[r²SCAN+SOC] HfTiCoRh (space group #216): spin part of the magnetisation = 0.33 T
[r²SCAN+SOC] Bi2MgInO6 (space group #146): spin part of the magnetisation = 0.09 T
[r²SCAN+SOC] CdMnCr4S8 (space group F-43m): spin part of the magnetisation = 0.31 T
[r²SCAN+SOC] full-Heusler Co2FeGe: spin part of the magnetisation = 1.51 T; vs measured: saturation moment per atom = 1.48 μB (Heusler)
[r²SCAN+SOC] CrMn6Ge6 (space group #191): spin part of the magnetisation = 0.63 T
[r²SCAN+SOC] TaFe4Co (space group F-43m): spin part of the magnetisation = 1.58 T
[r²SCAN+SOC] Mn6NiGaN2 (space group #225): spin part of the magnetisation = 2.04 T
[r²SCAN+SOC] Cr2GeS4 (space group #227): spin part of the magnetisation = 0.51 T
[r²SCAN+SOC] Sc6MnZn5 (space group #71): spin part of the magnetisation = 0.16 T
[r²SCAN+SOC] η-carbide W3Fe3C: spin part of the magnetisation = 1.02 T
[r²SCAN+SOC] MnCoRuSb (space group #216): spin part of the magnetisation = 1.02 T
[r²SCAN+SOC] Ti2Co21B6 (space group #225): spin part of the magnetisation = 1.07 T
[r²SCAN+SOC] MoSe2Cl12 (space group #43): spin part of the magnetisation = 0.06 T
[r²SCAN+SOC] Ni2CoGe (space group #139): spin part of the magnetisation = 0.52 T
[r²SCAN+SOC] Mn2NbSi (space group #225): spin part of the magnetisation = 1.08 T
[r²SCAN+SOC] V3Cr2Fe (space group P4/mmm): spin part of the magnetisation = 0.17 T
[r²SCAN+SOC] NbFe4Ni (space group #216): spin part of the magnetisation = 1.40 T
[r²SCAN+SOC] Mn9Co7 (space group #221): spin part of the magnetisation = 1.86 T
[r²SCAN+SOC] Ta2FeRu (space group #225): spin part of the magnetisation = 0.32 T
[r²SCAN+SOC] CaCr2Al20 (space group Fd-3m): spin part of the magnetisation = 0.10 T
[r²SCAN+SOC] Fe3Co4Ga (space group #123): spin part of the magnetisation = 1.90 T
[r²SCAN+SOC] Ti2Fe3Ge (space group R-3m): spin part of the magnetisation = 0.60 T
[r²SCAN+SOC] Fr2GdAgCl6 (space group #225): spin part of the magnetisation = 0.26 T
[r²SCAN+SOC] MgCo (space group #227): spin part of the magnetisation = 0.61 T
[r²SCAN+SOC] Fe5Al4 (space group I4/mmm): spin part of the magnetisation = 1.24 T
[r²SCAN+SOC] HfCrCo4 (space group #216): spin part of the magnetisation = 1.45 T
[r²SCAN+SOC] Fe5Ni7 (space group C2/m): spin part of the magnetisation = 1.68 T
[r²SCAN+SOC] VMnCo2 (space group #225): spin part of the magnetisation = 1.45 T
[r²SCAN+SOC] TiV3 (space group #225): spin part of the magnetisation = 0.17 T
[r²SCAN+SOC] TiNb3 (space group Fm-3m): spin part of the magnetisation = 0.26 T
[r²SCAN+SOC] Mn4Ni15Ge (space group #123): spin part of the magnetisation = 1.21 T
[r²SCAN+SOC] Mn2Pt6B (space group #225): spin part of the magnetisation = 0.86 T